Calculated properties

LAK on r2SCAN geometries gives an In atom (bonded to 5 O; 3.97 Å from the defect) at an O vacancy (charge 0; the missing O was bonded to 1 In, 1 Ga and 2 Zn; nearest metals Zn at 1.4 Å, Zn at 1.7 Å, In at 2.3 Å, Ga at 2.7 Å and Ga at 3.1 Å) in a-InGaZnO4 (cooling rate 3 K/ps) (remark: such values missed their lab check, which had only other elements; a learned potential made the glass; includes a lasting rearrangement of the glass) a quadrupole coupling C_Q of ¹¹⁵In of -102 MHz.